Calculated properties

When the Si_B–v_B complex in hexagonal boron nitride (at the measured lattice, charge -3, spin 1/2, about C1 symmetry, nucleus: B with 3 N at 1.42 to 1.47 Å, 3.23 Å from the atom with the most spin) is calculated with r²SCAN on HSE06 geometries (remark: in a test radical the isotropic part was over 25% off the all-electron value), the ¹¹B isotropic HFCC is -0.52 MHz and the ¹¹B anisotropic hyperfine constant b (A∥ = a + 2b) is 0.93 MHz.